Calculated properties

| formula | symmetry | case | functional | result | lab value |
|---|---|---|---|---|---|
| Sn3Hf5B (11-20) surface | P63/mcm | - | r2SCAN | work function 4.4 eV | - |
| BeGeP2 | I-42d | temperature: 300, bands: hse06, carriers: holes, doping: 19 | AMSET (r²SCAN's bands fitted to HSE06's, with spin-orbit coupling) | μp at 300 K from AMSET 449 cm2/V·s; second-best-axis μp at 300 K computed with AMSET 466 cm2/V·s; ratio of POP to total scattering rate for holes in the pristine crystal at T = 300 K 78 %; inverse hole lifetime due to polar phonons in the impurity-free crystal at 300 K 7.1 per ps; μp from AMSET at 300 K and 10¹⁹ holes/cm³ 146 cm2/V·s; p-type conductivity at p = 10¹⁹ cm⁻³ and 300 K (AMSET) 234 S/cm | - |
| Sn3Cu2Ca2 | Cmcm | - | r2SCAN | formation energy -0.4 eV atom⁻¹ | - |
| CdAs2O6 | P-31m | - | r2SCAN | energy of the next band above the CBM at the same k-point, relative to the CBM 3.01 eV; minimum splitting between the top two valence bands near the VBM 0.00 eV; effective hole mass mh* along the direction of smallest mass 2.02 m0; mh* along the heaviest direction 2.12 m0; splitting between the spin-up and spin-down valence band maxima 0.00 eV; VB1–VB2 splitting at the VBM 0.29 eV | - |
| Nb7BaO9 | P4/mmm | - | r2SCAN | product λ⟨ω²⟩ of EPC constant and mean square phonon frequency in r2SCAN, with any SOC correction 351 meV²; logarithmic average phonon frequency ω_log 27.8 meV | - |
| In2CaF8 | C2/m | - | optB86b-vdW | total magnetic moment per atom 0.0 μB per atom | - |
| CuPt-ordered GaAlAs2 | R3m | - | r2SCAN | average volume per atom 23 Å^3/atom | - |
| InLa3Te6 | Pnnm | - | HSE06 | computed minimum direct band gap 0.84 eV; computed Eg (with SOC) 0.59 eV | - |
| AgPtPd2 | R-3m | spin-orbit: if heavy | Ziman's formula (on r²SCAN's electron-phonon coupling, with PBEsol's spin-orbit correction) | phonon-limited TCR at 300 K (r2SCAN, including any SOC correction) 0.351 % per K | - |
| In2Zn5Te8 | C2 | temperature: 900, bands: hse06, carriers: electrons, doping: 19 | r²SCAN's bands fitted to HSE06's (with spin-orbit coupling) | band-gap energy of the bands employed, from HSE06 with spin-orbit coupling (SOC) 1.52 eV | - |
| Co3Fe3Si2 | R3m | - | r2SCAN | bulk modulus 241 GPa | - |
| ZnHoAsO | R-3m | - | BSE on r²SCAN | O K-edge XLD 1.71 Mb; redshift of the first oxygen K-edge peak from the conduction band onset by the Bethe-Salpeter equation 0.2 eV | - |
| IrCa3O6 | P21/c | gap: HSE06, wavelength: 318, period: 87, width: 26, height: 131 | r²SCAN with the gap of HSE06, with independent particles | 318 nm refractive index (RI) of the film 2.27; film extinction coefficient at 318 nm 1.59 | - |
| Al4Sc5 | P63/mcm | - | r2SCAN | crystallographic density Dx 3.01 g/cc; ΔE vs. competing phases 50 meV/atom; E_coh per atom 4.23 eV atom⁻¹; N(EF) 0.83 per eV per atom | - |
| Fe2TiO5 | Cmcm | - | r²SCAN+U with independent particles and r²SCAN+U's gap, at long wavelengths | zero-frequency birefringence at the independent-particle level 0.010; n(0) (IPA) 2.35 | refractive index = 2.39 (pseudobrookite, at 589 nm) |
| SrNiGe2 | Cmcm | - | r2SCAN | root-mean-square band velocity at EF 5.41 10⁵ m/s; plasma energy along the a direction 4.63 eV; plasma energy along the b direction 3.16 eV; ħω_p,c 5.40 eV | - |